DFT results

DFT-HSE06 run on 2H-molybdenum(IV) sulfide, Nb-on-Mo substitution complexed with a N-on-S substitution (Nb_Mo–N_S), 2H phase, experimental lattice parameters, 0 charge state, Cs symmetry finished: ⟨d(N–Mo)⟩ over 2 Mo neighbors of the defect N = 1.977 Å